First-principles data

Formula & Symmetry & Case & Method & Remark & Result \\
\hline
GaBNSb & No. 187 & - & PBE+D3(BJ) & without LO-TO splitting & highest-frequency Γ mode without LO–TO splitting 902 cm^-1 \\
ordered Ta$_{0.25}$Nb$_{0.75}$P & No. 25 & - & r²SCAN & - & lowest ω$_{opt}$(Γ) (< 0 if imaginary) 86.81 cm^-1 \\
Hf$_{2}$ZrS$_{6}$ & No. 164 & +1.5% [1-100] uniaxial strain, lateral dimensions fixed & PBE+D3(BJ) & - & average distance from each atom to its closest neighbor 2.549 Å; shortest S–X distance (X in the first shell) 2.545 Å; longest S bond length in the first coordination shell 2.566 Å \\
KBe$_{2}$BO$_{3}$F$_{2}$ & No. 155 & pressurized to 15 GPa & GGA-PBEsol & - & ε(0) 5.2 \\
rhombohedral cesium trichlorogermanate & No. 160 & +1.5% [1-100] uniaxial strain & GGA-PBE & doubtful & average high-frequency dielectric constant 3.648; mean long-wavelength refractive index 1.910 \\
Cd$_{5}$ZnSSe$_{5}$ & No. 8 & +1.2% [010] uniaxial strain & LAK & - & harmonic average of the effective mass of holes over crystal directions 0.316 m0 \\
ScInAlN$_{3}$ & No. 107 & +2% [110] uniaxial strain & PET-OMAD-S (machine-learned potential) & - & energy relative to the unstrained structure 3.349 meV per atom; stress along the uniaxial loading direction (positive for tension) 4.692 GPa \\
CaAgAs & P63/mmc & +2% uniaxial strain along [11-20] & r²SCAN & - & c lattice constant 7.773 Å; density 5.465 g/cm^3; average distance from each atom to its closest neighbor 2.782 Å; shortest As–X distance (X in the first shell) 2.582 Å; longest As bond length in the first coordination shell 2.595 Å; average transverse strain -0.564 % \\
Sn2GeSi & P-4m2 & - & GFN1-xTB (tight binding) & - & G$_{VRH}$ 15.83 GPa; VRH Young's modulus 43.96 GPa; elastic constant C$_{11}$ 82.78 GPa; elastic constant C$_{12}$ 60.32 GPa; elastic constant C$_{13}$ 55.31 GPa; elastic constant C$_{33}$ 84.05 GPa \\
WMoS4 & - & sheet & GGA-PBEsol & - & IP 5.88 eV \\
Fe$_{7}$PtPd$_{6}$ & No. 123 & biaxially strained by -0.75% in the (001) plane & SevenNet-l3i5 (machine-learned potential) & - & energy relative to the unstrained structure 0.702 meV per atom; average in-plane stress (tensile positive) -1.074 GPa \\
Sc$_{2}$Fe$_{17}$C$_{3}$ & No. 166 & +2.4% [0001] uniaxial strain & revPBE & - & mean density of states in a window of roughly ±0.4 eV centred on E$_{F}$ 0.968 states/eV per atom; degree of spin polarisation around E$_{F}$ -7.62 %; largest single-site spin moment (m$_{max}$) 2.428 μB \\